{"compound": "amorphous InGaZnO4 of low density (4.75 g/cm³)", "system": "O atom (bonded to 2 Ga and 1 Zn; 3.84 Å from the defect) at an O vacancy (charge 0; the missing O was bonded to 1 In, 1 Ga and 1 Zn; nearest metals In at 1.7 Å, Ga at 1.7 Å, Zn at 2.4 Å, Ga at 3.0 Å and Zn at 3.7 Å)", "method": "HSE06 on r²SCAN geometries", "remark": "such values missed their lab check; a learned potential made the glass", "C_Q(¹⁷O) [MHz]": 5.00}